{"compound": "Y2S2Se", "space_group": "Immm", "system": "As_{S}, 1-in-14 replacement", "method": "PBEsol", "ΔE_sub [eV]": 3.31}
{"compound": "MgZn2-type Na2Ba", "system": "W_{Na} (site 1 of 2), 1-in-24 replacement", "method": "HSE06", "ΔE_sub [eV]": 6.57}
{"compound": "Rb2Cu2HfTe4", "space_group": "C222", "system": "Sb_{Te}, 1-in-16 replacement", "method": "HSE06", "ΔE_sub [eV]": 1.84}
{"compound": "L21 MnCo2Si", "system": "Ge_{Mn}, 1-in-8 replacement", "method": "MACE-MPA-0 (machine-learned potential)", "ΔE_sub [eV]": 0.58}
{"compound": "Ti2Rh", "space_group": "I4/mmm", "system": "Fe_{Ti}, 1-in-18 replacement", "method": "MACE-MPA-0 (machine-learned potential)", "ΔE_sub [eV]": 0.92}
{"compound": "Sr2Pt4Ga3As", "space_group": "C222", "system": "Ni substituting for Pt (site 1 of 3), 1 in 12", "method": "r2SCAN+rVV10", "remark": "doubtful: it includes the strain energy of another functional's geometry", "ΔE_sub [eV]": 1.24}
{"compound": "YScIn6", "space_group": "P4/mmm", "system": "Ge_{In} (next to 8 In and 4 Y), 1-in-24 replacement", "method": "HSE06", "ΔE_sub [eV]": 0.12}
{"compound": "B2 VRu", "system": "Mo_{Ru}, 1-in-16 replacement", "method": "SOGGA", "ΔE_sub [eV]": -0.55}
{"compound": "β-GaN", "system": "Sc_{Ga}, 1-in-16 replacement", "method": "HSE06", "remark": "doubtful: it includes the strain energy of another functional's geometry", "ΔE_sub [eV]": -1.87}
{"compound": "Cr3Si-type AlMo3", "system": "Bi-on-Al substitution, 1 in 8", "method": "PET-OMAD-S (machine-learned potential)", "ΔE_sub [eV]": 2.45}
{"compound": "Ga4Se3S", "space_group": "Pmc21", "system": "As_{Se} (site 3 of 3), 1-in-12 replacement", "method": "PET-OMAD-S+D3(BJ) (machine-learned potential)", "ΔE_sub [eV]": 1.31}
{"compound": "Ca2Pt4ZnSn3", "space_group": "C222", "system": "In_{Sn} (4-fold site), 1-in-9 replacement", "method": "SevenNet-0 (machine-learned potential)", "remark": "doubtful", "ΔE_sub [eV]": 0.20}
{"compound": "geikielite (MgTiO3)", "space_group": "R-3", "system": "Mn_{Mg}, 1-in-8 replacement", "method": "r²SCAN", "ΔE_sub [eV]": 2.07}
{"compound": "CdHgS2", "space_group": "P3m1", "system": "I_{S} (next to 4 Cd), 1-in-16 replacement", "method": "PBEsol", "ΔE_sub [eV]": 0.77}
{"compound": "In5AlP4As2", "space_group": "P-4m2", "system": "Ga_{In} (next to 4 As), 1-in-20 replacement", "method": "HSE06", "remark": "doubtful: it includes the strain energy of another functional's geometry", "ΔE_sub [eV]": -0.22}
{"compound": "Fe6Si", "space_group": "R-3m", "system": "Co_{Fe} (next to 8 Fe), 1-in-24 replacement", "method": "PBEsol", "ΔE_sub [eV]": 0.12}
{"compound": "NaLiBa2H6", "space_group": "P4/mmm", "system": "Cd substituting for Na, 1 in 4", "method": "HSE06", "ΔE_sub [eV]": 1.68}
{"compound": "Cd3ZnSe3Te", "space_group": "R3m", "system": "Cl_{Te}, 1-in-4 replacement", "method": "r²SCAN", "ΔE_sub [eV]": 0.16}
{"compound": "InSb", "space_group": "P3m1", "system": "Pd substituting for In, 1 in 18", "method": "r²SCAN", "remark": "doubtful", "ΔE_sub [eV]": 1.09}
{"compound": "Nb5V", "space_group": "C2/m", "system": "Mo substituting for Nb (site 3 of 3), 1 in 20", "method": "PET-OMAD-S (machine-learned potential)", "ΔE_sub [eV]": -0.31}
{"compound": "SrCaH2B5O10Cl", "space_group": "P1", "system": "Si substituting for B (site 5 of 5), 1 in 10", "method": "vdW-DF-cx", "remark": "doubtful: it includes the strain energy of another functional's geometry", "ΔE_sub [eV]": 3.40}
{"compound": "Sr2Pd3ZnSi4", "space_group": "C222", "system": "Pb_{Si} (site 3 of 3), 1-in-12 replacement", "method": "r²SCAN", "ΔE_sub [eV]": 0.18}
{"compound": "CaTaPd6", "space_group": "P4/mmm", "system": "In_{Pd} (next to 4 Ca and 8 Pd), 1-in-24 replacement", "method": "r2SCAN+SOC", "remark": "doubtful: it includes the strain energy of another functional's geometry", "ΔE_sub [eV]": 0.04}
{"compound": "K2Li2SSe", "space_group": "P4mm", "system": "N_{S}, 1-in-4 replacement", "method": "SevenNet-0 (machine-learned potential)", "ΔE_sub [eV]": 4.57}
{"compound": "L12 PdCu3", "system": "Bi_{Pd}, 1-in-8 replacement", "method": "HSE06", "ΔE_sub [eV]": 1.14}
{"compound": "Sr2PtH4", "space_group": "I4/mmm", "system": "Ag_{Pt}, 1-in-5 replacement", "method": "HSE06", "remark": "doubtful: it includes the strain energy of another functional's geometry", "ΔE_sub [eV]": 1.89}
{"compound": "Mg2ZrTiN4", "space_group": "P2/m", "system": "C_{N} (next to 3 Mg, 1 Ti and 2 Zr), 1-in-16 replacement", "method": "LDA", "remark": "doubtful: it includes the strain energy of another functional's geometry", "ΔE_sub [eV]": 4.50}
{"compound": "FeCuGe4", "space_group": "Fmmm", "system": "Mo_{Fe}, 1-in-4 replacement", "method": "MS2", "remark": "doubtful: it includes the strain energy of another functional's geometry", "ΔE_sub [eV]": 0.62}
{"compound": "In5Ga2As3Sb4", "space_group": "Cm", "system": "Ge_{Ga} (next to 1 As and 3 Sb), 1-in-6 replacement", "method": "SCAN+rVV10", "remark": "doubtful: it includes the strain energy of another functional's geometry", "ΔE_sub [eV]": 0.82}
{"compound": "Ta2Se", "space_group": "P4/nmm", "system": "Pt_{Ta} (13-fold site), 1-in-16 replacement", "method": "HSE06+D3(BJ)", "remark": "doubtful: it includes the strain energy of another functional's geometry", "ΔE_sub [eV]": 0.14}
{"compound": "Ca2SCl2", "space_group": "R-3m", "system": "O_{S}, 1-in-7 replacement", "method": "SevenNet-0 (machine-learned potential)", "remark": "doubtful: it includes the strain energy of another functional's geometry", "ΔE_sub [eV]": -0.77}
{"compound": "Ga2S2Te", "space_group": "I41md", "system": "Co substituting for Ga, 1 in 16", "method": "HSE06", "ΔE_sub [eV]": 1.08}